transition-state theory on ωB97M-V//PBE0-D3(BJ) gives the gas-phase reaction BH2(tBu) → BH3 + Me2C=CH2 (remark: not checked against measurements; the saddle lies below the separated products) a log10 of the first-order rate coefficient at the high-pressure limit, in s⁻¹, at 200 °C of 4.3, a log10 of the first-order rate coefficient at the high-pressure limit, in s⁻¹, at 300 °C of 5.7 and a log10 of the first-order rate coefficient at the high-pressure limit, in s⁻¹, at 400 °C of 6.7. transition-state theory on CCSD(T)//PBE0-D3(BJ) gives the gas-phase reaction W(NtBu)2H(NMe2) → W(NtBu)2 + HNMe2 (remark: not checked against measurements; the saddle lies below the separated products) a log10 of the first-order rate coefficient at the high-pressure limit, in s⁻¹, at 200 °C of -16.0, a log10 of the first-order rate coefficient at the high-pressure limit, in s⁻¹, at 300 °C of -10.0 and a log10 of the first-order rate coefficient at the high-pressure limit, in s⁻¹, at 400 °C of -5.7. transition-state theory on ωB97M-V//PBE0-D3(BJ) gives the gas-phase reaction InH2I → InH + HI (remark: not checked against measurements) a log10 of the first-order rate coefficient at the high-pressure limit, in s⁻¹, at 200 °C of -7.0, a log10 of the first-order rate coefficient at the high-pressure limit, in s⁻¹, at 300 °C of -3.4 and a log10 of the first-order rate coefficient at the high-pressure limit, in s⁻¹, at 400 °C of -0.8. transition-state theory on PBE0-D3(BJ) gives the gas-phase reaction AlH3 → AlH + H2 (remark: not checked against measurements) a log10 of the first-order rate coefficient at the high-pressure limit, in s⁻¹, at 200 °C of -13.9, a log10 of the first-order rate coefficient at the high-pressure limit, in s⁻¹, at 300 °C of -9.0 and a log10 of the first-order rate coefficient at the high-pressure limit, in s⁻¹, at 400 °C of -5.5. transition-state theory on CCSD(T)//PBE0-D3(BJ) predicts that the gas-phase reaction Se(nPr)2 → SeH(nPr) + propene (remark: not checked against measurements) has a log10 of the first-order rate coefficient at the high-pressure limit, in s⁻¹, at 200 °C of -16.8, a log10 of the first-order rate coefficient at the high-pressure limit, in s⁻¹, at 300 °C of -11.4 and a log10 of the first-order rate coefficient at the high-pressure limit, in s⁻¹, at 400 °C of -7.6. transition-state theory on ωB97M-V//PBE0-D3(BJ) gives the gas-phase reaction GeH3(NHtBu) → GeH3(NH2) + Me2C=CH2 (remark: not checked against measurements) a log10 of the first-order rate coefficient at the high-pressure limit, in s⁻¹, at 200 °C of -18.0, a log10 of the first-order rate coefficient at the high-pressure limit, in s⁻¹, at 300 °C of -12.5 and a log10 of the first-order rate coefficient at the high-pressure limit, in s⁻¹, at 400 °C of -8.6. transition-state theory on ωB97M(2)//PBE0-D3(BJ) gives the gas-phase reaction SbH2(iBu) → SbH3 + Me2C=CH2 (remark: not checked against measurements) a log10 of the first-order rate coefficient at the high-pressure limit, in s⁻¹, at 200 °C of -14.4, a log10 of the first-order rate coefficient at the high-pressure limit, in s⁻¹, at 300 °C of -9.5 and a log10 of the first-order rate coefficient at the high-pressure limit, in s⁻¹, at 400 °C of -6.0. transition-state theory on ωB97M-V//PBE0-D3(BJ) predicts that the gas-phase reaction AlH2(NHMe) → AlH3 + HN=CH2 (remark: not checked against measurements; the saddle lies below the separated products) has a log10 of the first-order rate coefficient at the high-pressure limit, in s⁻¹, at 200 °C of -5.2, a log10 of the first-order rate coefficient at the high-pressure limit, in s⁻¹, at 300 °C of -2.0 and a log10 of the first-order rate coefficient at the high-pressure limit, in s⁻¹, at 400 °C of 0.2.